Q: What does HSE06 give for SrTiN2 [P4/nmm, tetragonal] (temperature: 300)?
A: The c-axis κl at T = 300 K obtained by solving the BTE at the HSE06 level is 9.16 W/m-K.

Task: estimate the HSE06 result for Cu2MgSiSeS3 [Pmn21] (temperature: 300).
Answer: c-axis κl at T = 300 K obtained by solving the BTE at the HSE06 level 3.64 W/m-K

Task: estimate the HSE06 result for β′-MoO3 [P21/c] (temperature: 300).
Answer: c-axis κl at T = 300 K obtained by solving the BTE at the HSE06 level 3.71 W/m-K

Task: estimate the HSE06 result for Kurrol's salt (NaPO3) [P21/c, monoclinic] (temperature: 300).
Answer: c-axis κl at T = 300 K obtained by solving the BTE at the HSE06 level 0.84 W/m-K

Task: estimate the HSE06 result for RbInO2 [R-3m] (temperature: 300).
Answer: c-axis κl at T = 300 K obtained by solving the BTE at the HSE06 level 5.35 W/m-K

Task: estimate the HSE06+D3 result for Ge2SiSb3 [C2/m, monoclinic] (temperature: 300).
Answer: c-axis κl at T = 300 K obtained by solving the BTE at the HSE06 level 5.23 W/m-K

Task: estimate the HSE06 result for LiNb3O8 [P21/c, monoclinic] (temperature: 300).
Answer: c-axis κl at T = 300 K obtained by solving the BTE at the HSE06 level 2.14 W/m-K

Q: What does HSE06 give for CaV2O6 [C2/m, monoclinic] (temperature: 300)?
A: The c-axis κl at T = 300 K obtained by solving the BTE at the HSE06 level is 3.00 W/m-K.

Task: estimate the HSE06 result for spinel MgRh2O4 (temperature: 300).
Answer: c-axis κl at T = 300 K obtained by solving the BTE at the HSE06 level 71.54 W/m-K

Task: estimate the HSE06 result for ordered Mg0.5Zn0.5S [Pna21, orthorhombic] (temperature: 300).
Answer: c-axis κl at T = 300 K obtained by solving the BTE at the HSE06 level 13.65 W/m-K

Task: estimate the HSE06 result for Zn3BeTe4 [P-43m] (temperature: 300).
Answer: c-axis κl at T = 300 K obtained by solving the BTE at the HSE06 level 15.05 W/m-K

Task: estimate the HSE06 result for CuInAl4S8 [F-43m, cubic] (temperature: 300).
Answer: c-axis κl at T = 300 K obtained by solving the BTE at the HSE06 level 6.73 W/m-K

Task: estimate the HSE06 result for chalcopyrite MgSnP2 (temperature: 300).
Answer: c-axis κl at T = 300 K obtained by solving the BTE at the HSE06 level 22.43 W/m-K

Task: estimate the HSE06 result for BaMg2O3 [Immm, orthorhombic] (temperature: 300).
Answer: c-axis κl at T = 300 K obtained by solving the BTE at the HSE06 level 7.37 W/m-K

Task: estimate the HSE06+D3 result for AlSiSe3 [R-3, rhombohedral] (temperature: 300, grain: 20).
Answer: c-axis κl at T = 300 K obtained by solving the BTE at the HSE06 level 2.44 W/m-K

Task: estimate the HSE06 result for MgB2O4 [Pbcn, orthorhombic] (temperature: 300).
Answer: c-axis κl at T = 300 K obtained by solving the BTE at the HSE06 level 4.19 W/m-K

Q: What does HSE06 give for Ag2CdSnTe3S [P1, triclinic] (temperature: 300)?
A: The c-axis κl at T = 300 K obtained by solving the BTE at the HSE06 level is 0.96 W/m-K and the HSE06 isotope effect P = κ_pure/κ_nat − 1 on the lattice thermal conductivity at 300 K is 0.47 %.

Task: estimate the HSE06 result for Sr2Sb2O7 [Imma, orthorhombic] (temperature: 300).
Answer: c-axis κl at T = 300 K obtained by solving the BTE at the HSE06 level 3.12 W/m-K and HSE06 isotope effect P = κ_pure/κ_nat − 1 on the lattice thermal conductivity at 300 K 0.21 %

Task: estimate the HSE06 result for SrTe3O8 [C2/c, monoclinic] (temperature: 300).
Answer: c-axis κl at T = 300 K obtained by solving the BTE at the HSE06 level 5.97 W/m-K

Q: What does HSE06 give for Na8BeAl4Si7O24Cl2 [P-4] (temperature: 300)?
A: The c-axis κl at T = 300 K obtained by solving the BTE at the HSE06 level is 3.83 W/m-K.

Task: estimate the HSE06 result for MgAl2SiN4 [I-42m, tetragonal] (temperature: 300).
Answer: c-axis κl at T = 300 K obtained by solving the BTE at the HSE06 level 116.19 W/m-K

Q: What does HSE06 give for NaTbO2 [I41/amd, tetragonal] (temperature: 300)?
A: The c-axis κl at T = 300 K obtained by solving the BTE at the HSE06 level is 6.10 W/m-K.

Q: What does HSE06 give for CdGa4As4S [R3m, rhombohedral] (temperature: 300)?
A: The c-axis κl at T = 300 K obtained by solving the BTE at the HSE06 level is 10.24 W/m-K.

Q: What does HSE06 give for MgHgTe2 [I-42d] (temperature: 300)?
A: The c-axis κl at T = 300 K obtained by solving the BTE at the HSE06 level is 1.17 W/m-K.

Task: estimate the HSE06 result for LiSnP [P63mc] (temperature: 300).
Answer: c-axis κl at T = 300 K obtained by solving the BTE at the HSE06 level 3.59 W/m-K

Task: estimate the HSE06 result for geikielite (MgTiO3) (temperature: 300).
Answer: c-axis κl at T = 300 K obtained by solving the BTE at the HSE06 level 10.47 W/m-K
Measurements on it find a thermal conductivity of 7.53 W/(m K) (commercial dielectric ceramic grade).

Task: estimate the HSE06 result for Be2SiO4 [R-3] (temperature: 300).
Answer: c-axis κl at T = 300 K obtained by solving the BTE at the HSE06 level 80.77 W/m-K

Task: estimate the HSE06 result for ordered In0.5Al0.5Sb [P-4m2, tetragonal] (temperature: 300).
Answer: c-axis κl at T = 300 K obtained by solving the BTE at the HSE06 level 15.26 W/m-K

Task: estimate the HSE06+D3 result for Si2Se [Cmcm] (temperature: 300).
Answer: c-axis κl at T = 300 K obtained by solving the BTE at the HSE06 level 27.03 W/m-K

Task: estimate the HSE06 result for Ga2SiTe [I-42d, tetragonal] (temperature: 300).
Answer: c-axis κl at T = 300 K obtained by solving the BTE at the HSE06 level 10.17 W/m-K

Q: What does HSE06+D3 give for Sb2OSe2 [C2/m, monoclinic] (temperature: 300)?
A: The c-axis κl at T = 300 K obtained by solving the BTE at the HSE06 level is 1.20 W/m-K.

Q: What does HSE06 give for FeAs4 [P21/c, monoclinic] (temperature: 300)?
A: The c-axis κl at T = 300 K obtained by solving the BTE at the HSE06 level is 14.45 W/m-K.